Calculations on TiI4 on a suspended single layer of MoS2 (coverage 0.72 × 10¹⁴ cm⁻², molecular state) with r2SCAN+rVV10 (remark: not checked against measurements) yield an adsorption energy (negative if bound) of -0.56 eV.
With RPA+rSE@PBEsol//r2SCAN+rVV10, we obtain for HNMe2 adsorbed on α-quartz SiO2(0001) with 9.7 geminal silanols per nm² (coverage 0.70 × 10¹⁴ cm⁻², molecular state) (remark: the same calculation in CCSD(T)-corrected RPA+rSE missed its lab check) an adsorption energy (negative if bound) of -0.77 eV.
Calculations on SiMe3(NMe2) adsorbed on β-Si3N4(0001) with 6.0 OH and 6.0 NH per nm² (coverage 0.67 × 10¹⁴ cm⁻², molecular state) with RPA@PBEsol//r2SCAN+rVV10 (remark: not checked against measurements; the surface is metastable, as it has a lower form) yield an adsorption energy (negative if bound) of -0.71 eV.
Calculations on SiCl4 adsorbed on the clean, buckled-dimer Ge(100)-p(2×2) surface (coverage 0.78 × 10¹⁴ cm⁻², molecular state) with ωB97M-V//r2SCAN+rVV10 (remark: the same calculation in r2SCAN+rVV10 missed its lab check; at best metastable, as a reacted form is lower in r2SCAN+rVV10) yield an adsorption energy (negative if bound) of -0.55 eV.
Calculations on AlMe2(OiPr) adsorbed on bare anatase TiO2(101) (coverage 0.86 × 10¹⁴ cm⁻², molecular state) with RPBE-D3//r2SCAN+rVV10 (remark: not checked against measurements; counts from the monomer, though the vapour can be largely dimers) yield an adsorption energy (negative if bound) of -2.32 eV.
Calculations on SiCl2 adsorbed on Rh(111) precovered with 7.9 CO per nm² (1.01 nm² cell) with rev-vdW-DF2 (remark: this method missed its lab check on clean surfaces) yield an adsorption energy (negative if bound) of -2.87 eV and a change in adsorption energy from the clean surface (positive if weaker) of 0.54 eV.
Calculations on SiI3OH* on Si-terminated Mo3Si(110) with rev-vdW-DF2 (remark: this method missed its lab check) yield an adsorption energy (negative if bound) of -2.35 eV and a formation energy (against H2O(g), SiH4(g), HI(g) and H2(g)) of -5.16 eV.
Calculations on RuF5 on Ru/Si-terminated RuSi(110) (CsCl prototype) with r2SCAN+rVV10//rev-vdW-DF2 (remark: the same calculation in rev-vdW-DF2 missed its lab check; some starts fell apart, so it may be short-lived) yield an adsorption energy (negative if bound) of -4.54 eV and a formation energy (against Ru(s), HF(g) and H2(g)) of -0.49 eV.
With rev-vdW-DF2//r2SCAN+rVV10, we obtain for O3 adsorbate on a hydroxylated α-Al2O3(0001) surface with a bridging OH coverage of 15.3 per nm² (coverage 0.73 × 10¹⁴ cm⁻², molecular state) (remark: not checked against measurements; the gap nearly closes, so it's sensitive to the cell and method) an adsorption energy (negative if bound) of -0.43 eV.
Calculations on Ru(EtCp)(dmpd) adsorbed on Ru(0001) precovered with 10.1 H per nm² (1.59 nm² cell, dmpd: 2,4-dimethylpentadienyl) with optB88-vdW//rev-vdW-DF2 (remark: the same calculation in rev-vdW-DF2 missed its lab check on clean surfaces; the search may have missed a lower arrangement of the layer) yield an adsorption energy (negative if bound) of -1.44 eV and a change in adsorption energy from the clean surface (positive if weaker) of 0.06 eV.
With r2SCAN+rVV10, we obtain for CO2 on hydroxylated bixbyite Y2O3(111) with 3.1 bridging OH per nm² (coverage 0.52 × 10¹⁴ cm⁻², molecular state) (remark: not checked against measurements) an adsorption energy (negative if bound) of -1.78 eV.
With r2SCAN+rVV10, we obtain for atomic Br adsorbed on fluorinated monoclinic HfO2(-111), with 18.3 F per nm² (adsorbate loading of 0.76 per nm²) (remark: not checked against measurements; the surface is metastable, as it has a lower form; a bond of the surface opens) an adsorption energy (negative if bound) of -0.43 eV and an adsorption energy (against half a free Br2 molecule) of 0.74 eV.
With optB88-vdW//rev-vdW-DF2, we obtain for atomic I adsorbed on Mo/Si-terminated tetragonal MoSi2(110) (remark: the same calculation in rev-vdW-DF2 missed its lab check) an adsorption energy (negative if bound) of -2.90 eV and a formation energy (against HI(g) and H2(g)) of -1.82 eV.
Calculations on Ir(acac)3 adsorbed on Ir(111) precovered with 1.9 acac per nm² (1.61 nm² cell, acac: acetylacetonate) with optB88-vdW//rev-vdW-DF2 (remark: the same calculation in rev-vdW-DF2 missed its lab check on clean surfaces) yield an adsorption energy (negative if bound) of -1.44 eV.
Calculations on Cu(iPr-amd) adsorbed on Al-terminated θ-CuAl2(001) (iPr-amd: N,N'-diisopropylacetamidinate) with RPBE//rev-vdW-DF2 (remark: the same calculation in rev-vdW-DF2 missed its lab check) yield an adsorption energy (negative if bound) of -2.87 eV and a formation energy (against Cu(s), CH4(g), NH3(g) and H2(g)) of 7.99 eV.
Calculations on HfCl4 adsorbed on the bare (0001) facet of Re (coverage 0.95 × 10¹⁴ cm⁻², molecular state) with rev-vdW-DF2 (remark: the same calculation in r2SCAN+rVV10 missed its lab check) yield an adsorption energy (negative if bound) of -2.22 eV.
Calculations on SiMe3(NMe2) adsorbed on hydroxylated bixbyite In2O3(111), with 3.4 bridging OH per nm² (coverage 0.56 × 10¹⁴ cm⁻², molecular state) with HSE06-D3//r2SCAN+rVV10 (remark: not checked against measurements) yield an adsorption energy (negative if bound) of -1.03 eV.
With r2SCAN+rVV10//rev-vdW-DF2, we obtain for O2 adsorbed on Si/Ti-terminated Ti5Si3(0001) (remark: the same calculation in rev-vdW-DF2 missed its lab check; run without spin, with rev-vdW-DF2's change with spin added; the program warned about an electronic state; some starts fell apart, so it may be short-lived) an adsorption energy (negative if bound) of -2.26 eV and a formation energy (against H2O(g) and H2(g)) of 2.71 eV.
Calculations on H2Se on the 2×1 Si(100) surface, each dimer half OH- and half H-terminated, with the OH ends all on one side of the row (coverage 0.85 × 10¹⁴ cm⁻², molecular state) with rev-vdW-DF2//r2SCAN+rVV10 (remark: not checked against measurements) yield an adsorption energy (negative if bound) of -0.39 eV.
With optB88-vdW//rev-vdW-DF2, we obtain for HCl adsorbed on Ni/Si-terminated NiSi(111) precovered with 2.6 Si per nm² (1.16 nm² cell) (remark: the same calculation in rev-vdW-DF2 missed its lab check on clean surfaces) an adsorption energy (negative if bound) of -0.29 eV and a change in adsorption energy from the clean surface (positive if weaker) of 0.02 eV.
With rev-vdW-DF2, we obtain for Hf(OMe)4 adsorbed on bare W(110) (coverage 0.88 × 10¹⁴ cm⁻², molecular state) (remark: the same calculation in r2SCAN+rVV10 missed its lab check; counts from the monomer, though the vapour can be largely dimers) an adsorption energy (negative if bound) of -3.25 eV.
Calculations on adsorbed SiH3CH3 on the silicon-terminated (210) surface of TiSi (indexed with b < c < a) with r2SCAN+rVV10//rev-vdW-DF2 (remark: the same calculation in rev-vdW-DF2 missed its lab check) yield an adsorption energy (negative if bound) of -1.23 eV and a formation energy (against CH4(g), SiH4(g) and H2(g)) of -0.97 eV.
Calculations on atomic oxygen on the bare TiN(100) surface (adsorbate loading of 0.86 per nm²) with rev-vdW-DF2 (remark: the same calculation in r2SCAN+rVV10 missed its lab check; a bond of the surface opens) yield an adsorption energy (negative if bound) of -6.14 eV and an adsorption energy (against half a free O2 molecule) of -3.05 eV.
With RPBE//rev-vdW-DF2, we obtain for MoCp(CO)2(NO) adsorbed on Mo(110) precovered with 1.1 (Cp) per nm² (surface cell area 1.75 nm²) (remark: the same calculation in rev-vdW-DF2 missed its lab check on clean surfaces; it may split as it lands) an adsorption energy (negative if bound) of -3.41 eV.